Calculated properties

compound  case  theory  ⟨d(N-Si)⟩ to the surface before the kick [Å]  Bader charge on the kicked N atom before the kick [e]  average QTAIM charge of the Si atoms directly bonded to it before the impulse [e]
β-Si3N4(10-10) surface with 4.5 NH2/nm² and 4.5 NH/nm²  recoil ejection of N from the surface, T = 0 K, cell area A = 1.32 nm², outward recoil ⊥ surface, N bound to 3 substrate Si atoms, height −2.70 Å relative to the topmost atom  DFT (r2SCAN)  1.73  -2.31  3.08